MnFe2Ni3 (P4/mmm), (101) surface, 7.2 Å film; DFT-r2SCAN (remark: doubtful: it includes the strain energy of another functional's geometry); surface energy γ 2.31 J/m2
Mg2Nb2O7 (C2/m), (010) surface, 13.1 Å film; rev-vdW-DF2 (remark: doubtful: it includes the strain energy of another functional's geometry); surface energy γ 0.81 J/m2
ordered Cs0.5Rb0.5SbS2(100) (C2, monoclinic), film thickness 15.8 Å; DFT-HSE06; surface energy γ 0.17 J/m2
MgAgCl3(10-10) (P-31m, trigonal), film thickness 11.4 Å; DFT (LDA) (remark: doubtful: it includes the strain energy of another functional's geometry); surface energy γ 0.45 J/m2
YCuAs2(100) (I4/mmm, tetragonal), film thickness 5.8 Å; DFT-HSE06 (remark: doubtful: it includes the strain energy of another functional's geometry); surface energy γ 1.37 J/m2
Sc4IrNi2(0001) (R-3m, rhombohedral), film thickness 21.5 Å; SevenNet-l3i5 (machine-learned potential); surface energy γ 0.56 J/m2
K2SrZn2S4 (C2/m), (010) surface, 6.0 Å film; PBEsol+D3(BJ) (remark: doubtful: it includes the strain energy of another functional's geometry); surface energy γ 0.90 J/m2
HfTa2Ge2(101) (P4/mbm, tetragonal), film thickness 12.5 Å; optB88-vdW (remark: doubtful: it includes the strain energy of another functional's geometry); surface energy γ 2.24 J/m2